Calculated properties

Q: What does hybrid DFT (HSE06) give for HgZnSSe in P222₁?
A: The formation energy per atom is -0.58 eV atom⁻¹.

Task: estimate the rMS-RPBEl result for a neutral hydrogen vacancy (V_H) (site 1 of 2) in KCuH₂ in C2/m (32-atom supercell).
Answer: total magnetic moment per cell 1 μ_B and largest local magnetic moment (spin contribution) 0.066 μ_B

Task: estimate the DFT (r2SCAN) result for B1 indium(II) selenide.
Answer: unit-cell edge length a 5.859 Å, density ρ 6.400 g/cm3, average nearest-neighbor distance 2.929 Å and average bond length from In to its 6 closest atoms 2.929 Å
Experimentally, InSe (phase not stated) has a density of 5.55 g/cm³.

Q: What does PBEsol+U give for a (010) slab of Sc₂MnNiO₆ in P2₁/c (slab thickness = 8.0 Å) (remark: not the ground state)?
A: The magnetization M is 0.50 μB per atom.

Q: What does DFT (r2SCAN) give for a (010) slab of BiIn₂GaS₆ in P2₁/m (slab thickness = 5.7 Å)?
A: The VBM depth below vacuum is 6.19 eV.

Task: estimate the DFT (LDA) result for Ge substituting for Al (4-fold site) in PdAl4Si in R-3m (1 in 16).
Answer: average DOS within approximately ±0.4 eV of the Fermi level 0.323 states/eV per atom

Q: What does mBEEF give for a 2D sheet of ordered WSe₁.₅Te₀.₅ (remark: doubtful)?
A: The conduction band minimum below the vacuum level is 5.25 eV.

Task: estimate the HSEsol result for the (110) surface of β-PbO2 in P42/mnm (3.5 Å film) (remark: doubtful).
Answer: workfunction 6.80 eV

Task: estimate the hybrid DFT (HSE06) result for a (101̄0) slab of MgLaCu₂Ga₂ in P3̄m1 (slab thickness = 11.0 Å) (remark: doubtful: it includes the strain energy of another functional's geometry).
Answer: E_surf 1.35 J m-2

Q: What does DFT-PBEsol give for a (010) slab of K₂LiInAs₂ in Cmce (slab thickness = 7.8 Å)?
A: The conduction band minimum below the vacuum level is 1.40 eV.

Q: What does DFT (r2SCAN) give for a (010) slab of TlGaO₂ in Ima2 (slab thickness = 12.0 Å)?
A: The conduction band minimum below the vacuum level is 2.54 eV.

Task: estimate the DFT-PBEsol result for cadmium substituting for magnesium (Cd_Mg) in MgLaPt₂Al₂ in P3̄m1 (on 1 of 6 sublattice sites).
Answer: average DOS within approximately ±0.4 eV of the Fermi level 0.565 states/eV per atom

Q: What does DFT (LDA) give for a (112̄0) slab of K₂PdNiH₆ in P3̄m1 (slab thickness = 11.2 Å)?
A: The workfunction is 2.74 eV.

Task: estimate the r2SCAN+rVV10 result for Ni₃Au₂CuSn₆ in P3̄m1.
Answer: average DOS within approximately ±0.4 eV of the Fermi level 0.404 states/eV per atom

Q: What does DFT (r2SCAN) give for a neutral platinum vacancy (V_Pt) in B33 HfPt (24-atom host supercell, Hf-rich regime)?
A: The defect formation enthalpy ΔH_f is 1.27 eV.

Q: What does PET-OMAD-S (machine-learned potential) give for Sr₃CaN₂H₂ in R3̄m?
A: The bulk modulus K is 46 GPa.

Q: What does hybrid DFT (HSE06) give for MgHg4Te5 in R3m?
A: The calculated direct gap E_g,dir is 0.281 eV.

Q: What does r2SCAN+D3(BJ) give for tungsten substituting for niobium (W_Nb) in Ta₅Nb₂MoC₈ in C2/m (on 1 of 4 sublattice sites)?
A: The average DOS within approximately ±0.4 eV of the Fermi level is 0.322 states/eV per atom.

Q: What does PBEsol+DMFT give for potassium substituting for barium (K_Ba) in cubic BaMoO₃ (with 12.5% potassium)?
A: The maximum long-time d-shell magnetic moment in the paramagnetic phase is 0.418 μ_B and the maximum instantaneous local moment of a d shell is 1.756 μ_B.

Q: What does HSE12s give for a neutral scandium vacancy (V_Sc) in Sc₂CuAl in P4/mmm (32-atom supercell)?
A: The average DOS within approximately ±0.4 eV of the Fermi level is 0.496 states/eV per atom.

Q: What does MS-PBEl give for BaCaRu2O6 in Pmn21 (remark: doubtful: a missing or small moment may come from starting with too little spin, or none)?
A: The average DOS within approximately ±0.4 eV of the Fermi level is 0.803 states/eV per atom.

Task: estimate the DFT (r2SCAN) result for Sr₂Pd₄PAs₃ in P4̄m2.
Answer: unit-cell edge length a 4.417 Å and unit cell dimension c 10.02 Å

Q: What does hybrid DFT (HSE06) give for a (100) slab of Cs₄RhO₄ in I4/m (slab thickness = 17.2 Å) (remark: not the ground state)?
A: The calculated energy band gap is 1.83 eV.

Task: estimate the DFT-PBEsol result for a (110) slab of Pd₅Zn₄Al in P4/mmm (slab thickness = 8.6 Å).
Answer: E_surf 1.38 J m-2